Formula, Symmetry, Case, Theory, Result
HfZr2TiS8, #1, "Br_S center (site 8 of 8), 1 out of 16", r2SCAN+D3(BJ), cell parameter a 3.597 Å; b-axis lattice constant 6.227 Å; cell parameter along the c axis 12.28 Å; mean distance between the dopant and its 3 nearest neighbours 2.769 Å; lattice volume change on a per-atom basis 0.608 %
cobalt monoselenide, -, two-dimensional (2D) nanosheet, r²SCAN, cell parameter a 3.706 Å; vertical distance between the top and bottom atoms 3.034 Å
Au7ZnIn2Sb2, #69, "Pt_Au center (6-fold site), 1 out of 14", r²SCAN, cell parameter a 5.608 Å; b-axis lattice constant 5.609 Å; cell parameter along the c axis 33.25 Å; mean distance between the dopant and its 6 nearest neighbours 2.759 Å; lattice volume change on a per-atom basis -0.718 %
VPt3S3Se5, #8, -, r2SCAN+D3(BJ), cell parameter a 12.59 Å; b-axis lattice constant 3.589 Å; cell parameter along the c axis 12.44 Å; density 7.690 g/cc; ⟨dNN⟩ 2.431 Å; lattice angle β of the conventional cell 120.0 degrees
orthorhombic lanthanum gallium oxide, #62, "Y_La center, 25% Y-doped", HSE, cell parameter a 5.522 Å; b-axis lattice constant 7.738 Å; cell parameter along the c axis 5.443 Å; mean distance between the dopant and its 8 nearest neighbours 2.456 Å; lattice volume change on a per-atom basis -1.412 %
AgCuCdSnSe4, #82, "Cl_Se center, 1 out of 20", r²SCAN, cell parameter a 5.888 Å; cell parameter along the c axis 12.17 Å; mean distance between the dopant and its 4 nearest neighbours 2.729 Å; lattice volume change on a per-atom basis 0.553 %
AgPb2ClBr4, C2/m, "In substituting for Pb, 1 in 6", r²SCAN, cell parameter a 13.14 Å; b-axis lattice constant 4.195 Å; cell parameter along the c axis 8.980 Å; mean distance between the dopant and its 8 nearest neighbours 3.214 Å; lattice volume change on a per-atom basis 0.602 %
MgNiSi, #139, "Ge_Si center, 1 out of 10", r²SCAN, cell parameter a 3.901 Å; cell parameter along the c axis 11.83 Å; mean distance between the dopant and its 10 nearest neighbours 2.638 Å; lattice volume change on a per-atom basis 0.408 %